tetragonal ordered Ba0.25Ca0.75S (P4/mmm, No. 123) was studied in SevenNet-l3i5 (machine-learned potential), where its enthalpy of formation equals -2.06 eV per atom. NaGaO2 (R-3m) (on the lattice of AgGaO2) was studied in optB88-vdW (remark: doubtful), where its orientationally averaged effective hole mass (harmonic average) equals 1.298 mₑ.